First-principles data

With hybrid DFT (HSE06), we obtain for the Ga_B defect in Sc2Rh5CuB2 [P4/mbm] (1-in-8 replacement) a near-Fermi-level density of states (DOS, window half-width ≈ 0.4 eV) of 0.355 states/eV per atom. With DFT (r2SCAN), we obtain for the V_N^× defect (next to 3 Hf and 3 Nb) in Hf3ZrNb2N6 [P-6m2] (48-atom supercell) a near-Fermi-level density of states (DOS, window half-width ≈ 0.4 eV) of 0.335 states/eV per atom. With r2SCAN-L, we obtain for a neutral Te interstitial in ZrTaSe2Te2 [P-3m1] (24-atom cell) a near-Fermi-level density of states (DOS, window half-width ≈ 0.4 eV) of 0.425 states/eV per atom. With HISS, we obtain for a neutral N vacancy (next to 6 Mo) in Ti2Mo6CN3 [C2] (36-atom cell) a near-Fermi-level density of states (DOS, window half-width ≈ 0.4 eV) of 0.351 states/eV per atom. With DFT (r2SCAN), we obtain for a neutral In vacancy (site 2 of 2) in TiPt12In3 [P4/mmm] (32-atom cell) a near-Fermi-level density of states (DOS, window half-width ≈ 0.4 eV) of 0.669 states/eV per atom. With MVS, we obtain for the Fe_Mn defect in Sc2TiMnSi2 [P-4m2] (1-in-4 replacement) (remark: doubtful) a near-Fermi-level density of states (DOS, window half-width ≈ 0.4 eV) of 0.666 states/eV per atom, a degree of spin polarisation around E_F of -11.76 %, a cell spin magnetic moment of 5.561 μ_B and a largest single-site spin moment (m_max) of 3.293 μ_B. Calculations on the Cu_Ni defect in NbIrNiZn [I-4m2] (1-in-8 replacement) with hybrid DFT (HSE06) (remark: doubtful: the average over energy may be far from the value at the Fermi level itself, and can even change the other way) yield a near-Fermi-level density of states (DOS, window half-width ≈ 0.4 eV) of 0.253 states/eV per atom. Calculations on the Vac_Br^× defect in TlMnVBr6 [P312] (27-atom supercell) with DFT (r2SCAN) yield a near-Fermi-level density of states (DOS, window half-width ≈ 0.4 eV) of 0.235 states/eV per atom, a degree of spin polarisation around E_F of 100 %, a cell spin magnetic moment of 22 μ_B and a largest single-site spin moment (m_max) of 4.587 μ_B. With optPBE-vdW, we obtain for FeCo2PtN [P4/mmm] a near-Fermi-level density of states (DOS, window half-width ≈ 0.4 eV) of 0.971 states/eV per atom, a degree of spin polarisation around E_F of -54.86 % and a largest single-site spin moment (m_max) of 2.664 μ_B. Calculations on the Y_Pt^× defect (next to 3 Ga, 1 Pd, 3 Pt and 4 Y) in Y2Pt3PdGa2 [P3m1] (32-atom supercell) with DFT (PBEsol) yield a near-Fermi-level density of states (DOS, window half-width ≈ 0.4 eV) of 0.491 states/eV per atom. Calculations on MoAlN2 [P3m1] with DFT (r2SCAN) yield a near-Fermi-level density of states (DOS, window half-width ≈ 0.4 eV) of 0.612 states/eV per atom. Calculations on the Fe_Ru defect in Ru2AlSi [P4/mmm] (1-in-16 replacement) with DFT (r2SCAN) yield a near-Fermi-level density of states (DOS, window half-width ≈ 0.4 eV) of 0.435 states/eV per atom.